Calculated properties

LiPuO<sub>3</sub> [Pnma] by r2SCAN+U → magnetization 0.55 T
Na4CoPd3O8 [C2/m] by r2SCAN+U → magnetization 0.064 T
Sc<sub>10</sub>In<sub>3</sub>Sb<sub>3</sub> [P-62m] by r²SCAN → magnetization 0.038 T, electron spin polarisation at ε<sub>F</sub> -12 %
Ti3VIr2 [P-3m1] by r²SCAN → magnetization 0.13 T, electron spin polarisation at ε<sub>F</sub> -74 %